First-principles data

- La2RhAs2 (P6_3/mmc, #194): r²SCAN lattice parameter a 4.289 angstrom, cell parameter along the c axis 15.74 angstrom, theoretical density 7.028 g/cc, average distance from each atom to its closest neighbor 2.840 angstrom, shortest interatomic contact 2.476 angstrom
- Fe4ZnGa (C2/m, #12), (010)-oriented surface, 6.0 Å film: r²SCAN average distance from each atom to its closest neighbor 2.473 angstrom, distance between the top and bottom atomic planes of the slab 4.175 angstrom, shortest interatomic contact 2.447 angstrom